Computed values

Crystal & Space group & Theory & Remark & Formation energy [eV per atom] \\
\hline
PtS$_{4}$Sn & No. 156 & optB88-vdW & doubtful: it includes the strain energy of another functional's geometry & -0.46 \\
C$_{2}$SiZr & No. 187 & rev-vdW-DF2 & - & 0.41 \\